First-principles data

r2SCAN meta-GGA gives Ga3 Rh7 (C2/m) a worst-axis resistivity scaling figure of merit ρ_0 × λ of 29.4 ×10⁻¹⁶ Ω m².
r2SCAN meta-GGA gives As3 Ca2 Cu4 Sn1 (P4̄m2) a worst-axis resistivity scaling figure of merit ρ_0 × λ of 95.9 ×10⁻¹⁶ Ω m².
r2SCAN meta-GGA predicts that Rh5 Sn1 (C2/m) has a worst-axis resistivity scaling figure of merit ρ_0 × λ of 12.0 ×10⁻¹⁶ Ω m².
r2SCAN meta-GGA gives As4 Ca3 Ir2 (C2/m) a worst-axis resistivity scaling figure of merit ρ_0 × λ of 114 ×10⁻¹⁶ Ω m².
r2SCAN meta-GGA gives Cu6 Pd5 Pt1 (Cmmm) a worst-axis resistivity scaling figure of merit ρ_0 × λ of 10.7 ×10⁻¹⁶ Ω m².
r2SCAN+rVV10 gives Nb1 Se4 Te1 (C2/c) a worst-axis resistivity scaling figure of merit ρ_0 × λ of 100 ×10⁻¹⁶ Ω m².
r2SCAN meta-GGA gives Ir1 Mg1 Pt1 Sc1 (P4mm) a worst-axis resistivity scaling figure of merit ρ_0 × λ of 33.7 ×10⁻¹⁶ Ω m².
r2SCAN meta-GGA predicts that Ga1 Ge3 Zr4 (Pm) has a worst-axis resistivity scaling figure of merit ρ_0 × λ of 36.3 ×10⁻¹⁶ Ω m².
r2SCAN meta-GGA predicts that YSc3Pt2 (Pmc21) has a worst-axis resistivity scaling figure of merit ρ_0 × λ of 36.4 ×10⁻¹⁶ Ω m².
r2SCAN meta-GGA predicts that La2Rh4Sn3As (P-4m2) has a worst-axis resistivity scaling figure of merit ρ_0 × λ of 45.4 ×10⁻¹⁶ Ω m².
r2SCAN meta-GGA predicts that Ca1 Ge1 Pd3 (P4mm) has a worst-axis resistivity scaling figure of merit ρ_0 × λ of 23.4 ×10⁻¹⁶ Ω m².
r2SCAN meta-GGA gives PdInGa5 (P4/mmm) a worst-axis resistivity scaling figure of merit ρ_0 × λ of 9.60 ×10⁻¹⁶ Ω m².
r2SCAN+rVV10 gives Tl2InUTe4 (P2/m) a worst-axis resistivity scaling figure of merit ρ_0 × λ of 306 ×10⁻¹⁶ Ω m².
r2SCAN meta-GGA predicts that Al1 Gd2 Ni2 (Immm) has a worst-axis resistivity scaling figure of merit ρ_0 × λ of 20.8 ×10⁻¹⁶ Ω m².
r2SCAN meta-GGA gives B4 Co5 Mg2 (Fmmm) a worst-axis resistivity scaling figure of merit ρ_0 × λ of 51.8 ×10⁻¹⁶ Ω m² and a transport spin polarization P_t of -35 %.
r2SCAN meta-GGA predicts that CaMg6In4 (P-6m2) has a worst-axis resistivity scaling figure of merit ρ_0 × λ of 22.8 ×10⁻¹⁶ Ω m².